RPBE//rev-vdW-DF2 gives the reaction SiH2N(C(CH3)(NCH(CH3)2))(CH(CH3)2)* → SiHN(C(CH3)(NCH(CH3)2))(CH(CH3)2)* + H* on Si-terminated NiSi2(111) an activation energy (Ea) relative to the adsorbed reactant state of 0.57 eV.
RPBE//rev-vdW-DF2 gives the reaction cyclo[CCH(O)CHCHCHCH]* → cyclo[CCCH(O)CHCHCH]* + H* on Ru(10-11) an activation energy (Ea) relative to the adsorbed reactant state of 0.54 eV.
optB88-vdW//rev-vdW-DF2 predicts that the reaction PO* → O* + P* on Al-terminated Al3Ti(110) (remark: the same calculation in rev-vdW-DF2 missed its lab check; the saddle is mainly another motion than the bond's breaking) has an activation energy (Ea) relative to the adsorbed reactant state of 0.14 eV.
r²SCAN+rVV10//rev-vdW-DF2 gives the reaction SiCl2F* → SiClF* + Cl* on Si-terminated TaSi2(10-12) (remark: the same calculation in rev-vdW-DF2 missed its lab check) an activation energy (Ea) relative to the adsorbed reactant state of 0.20 eV.
rev-vdW-DF2 predicts that Mo((CH₃)₃CN)(N(CH₃)₂) dissociation to Mo(N(CH₃)₂) + (CH₃)₃CN (all species adsorbed on Mo(111)) (remark: this method missed its lab check) has an activation energy (Ea) relative to the adsorbed reactant state of 1.26 eV.
RPBE//rev-vdW-DF2 predicts that the reaction Al(CH3)3Cl* → Al(CH3)3* + Cl* on Al-terminated RuAl(100) (remark: an adsorbate has partly split; the top lies below the separated reactants or products) has an activation energy (Ea) relative to the adsorbed reactant state of -0.02 eV.
RPBE//rev-vdW-DF2 predicts that the reaction Ir(CO)3* → Ir(CO)2* + CO* on Ir(111) has an activation energy (Ea) relative to the adsorbed reactant state of 0.05 eV.
optB88-vdW//rev-vdW-DF2 predicts that the elementary step SiH₂Cl₂* → SiH₂Cl* + Cl* at the Co/Si-terminated (100) surface of CoSi (remark: the same calculation in rev-vdW-DF2 missed its lab check; it probably has a faster way to split) has an activation energy (Ea) relative to the adsorbed reactant state of 0.41 eV and an apparent activation barrier, referenced to the gas-phase reactant of -1.19 eV.